Simulation summary

Q: What does WC give for a neutral Al-on-Y antisite in Y2Ga3Al3 (space group Pmmm) (32-atom cell, from the pure elements) (remark: doubtful: it includes the strain energy of another functional's geometry)?
A: The E_form is 2.93 eV.

Task: estimate the HISS+SOC result for the (001) surface of LaAs2 (space group P21/c) (20.3 Å film).
Answer: calculated lowest direct bandgap 1.058 eV

Q: What does DFT-r2SCAN give for a neutral Rh-on-Ir antisite (site 2 of 2) in hexagonal RhIr6Mo (space group P-6m2) (24-atom supercell)?
A: The avg. 1NN radial relaxation around the defect (+ outward, − inward) is 0.001 angstrom and the maximum displacement of a host atom from its unrelaxed position is 0.006 angstrom.

Q: What does HSE12 give for monoclinic Al4InAs2Sb3(010) surface (space group Cm) (6.4 Å thin film)?
A: The valence band maximum below the vacuum level is 5.57 eV.